Calculated properties

Q: What does r2SCAN+rVV10 give for the chromium tin selenide CrSnSe2 (space group P21/m)?
A: The avg. Bader charge (Cr) is 1.23 e, the avg. Bader charge (Sn) is 0.40 e and the avg. Bader charge (Se) is -0.81 e.

Q: What does r2SCAN give for the cerium cobalt silicide Ce2Co3Si5 (space group Ibam)?
A: The avg. Bader charge (Ce) is 1.47 e, the avg. Bader charge (Co) is -0.70 e and the avg. Bader charge (Si) is -0.17 e.

Q: What does r2SCAN give for the calcium ruthenium rhodium boride Ca2Ru2Rh3B4 (space group Fmmm)?
A: The avg. Bader charge (Ca) is 1.41 e, the avg. Bader charge (Ru) is -0.43 e, the avg. Bader charge (Rh) is -0.42 e and the avg. Bader charge (B) is -0.17 e.

Task: estimate the r2SCAN result for intermetallic ZrPd2Bi (space group P4/mmm).
Answer: avg. Bader charge (Zr) 1.73 e, avg. Bader charge (Pd) -0.85 e and avg. Bader charge (Bi) -0.03 e

Task: estimate the r2SCAN result for intermetallic MgAu4Zn2Al (space group R-3m).
Answer: avg. Bader charge (Mg) 1.64 e, avg. Bader charge (Au) -1.15 e, avg. Bader charge (Zn) 0.52 e and avg. Bader charge (Al) 1.92 e

Task: estimate the r2SCAN+U result for Mg5CoO6 (space group C2/m).
Answer: avg. Bader charge (Mg) 1.75 e, avg. Bader charge (Co) 1.32 e and avg. Bader charge (O) -1.67 e

Q: What does r2SCAN give for the strontium palladium copper silicide Sr2Pd3CuSi2 (space group P3m1)?
A: The avg. Bader charge (Sr) is 1.40 e, the avg. Bader charge (Pd) is -0.88 e, the avg. Bader charge (Cu) is -0.22 e and the avg. Bader charge (Si) is 0.03 e.

Task: estimate the r2SCAN result for the silver arsenide Ag5As (space group Cmmm).
Answer: avg. Bader charge (Ag) 0.07 e and avg. Bader charge (As) -0.34 e